Simulation summary

HSE06 run on Nb₃TiC₂Ge₂(112̄0) surface (P3m1), 6.3 Å slab finished: D(E) averaged from about 0.2 eV below to about 0.2 eV above EF = 0.314 states/eV per atom
HSE06 run on LaRhGe(110) surface (I4₁md), 4.6 Å slab finished: D(E) averaged from about 0.2 eV below to about 0.2 eV above EF = 0.632 states/eV per atom